Crystal  Case  Functional  Remark  Result
a-SiO<sub>2</sub> (4.1 OH/nm²)  etch step (*O)SiF3 + CF4(g) → *OCF3 + SiF4(g) (CF4 breaking the last Si-O back bond; once the site has reacted with 2 HF), scission of the 1.60 Å bond at the Si with starting bonds Si-F 1.56, 1.57, 1.57 Å and Si-O 1.60 Å, in-plane cell area 1.45 nm²  r2SCAN+rVV10  one patch of a glass that a learned potential made; one site of one small amorphous model; the surface is metastable, as it has a lower form; charges from the smooth valence density  QTAIM charge of the reacting Si atom in the transition state 3.30 e; QTAIM charge of the reacting O atom in the transition state -1.59 e; QTAIM charge of the reacting C atom in the transition state 2.66 e; QTAIM charge of the reacting F atom in the transition state -0.82 e
non-crystalline Si<sub>3</sub>N<sub>4</sub> with 4.3 surface NH<sub>2</sub> and 4.3 surface NH per square nanometer  reaction [C2H3O2]* + MoCl5 → Cl* + [C2H3O2]MoCl4 at a full inhibitor layer of acetic acid (bound by AcOH + NH2* → C2H3O2* + NH3; 4.3 per nm²), slab cell with a surface area of 1.16 nm²  r2SCAN+rVV10  an unconfirmed saddle; one patch of a glass that a learned potential made; the slab has a lower form  q<sub>Bader</sub> of the reacting Si atom at the transition state 3.16 e; q<sub>Bader</sub> of the reacting O atom at the transition state -1.30 e; q<sub>Bader</sub> of the reacting Mo atom at the transition state 2.07 e; q<sub>Bader</sub> of the reacting Cl atom at the transition state -0.46 e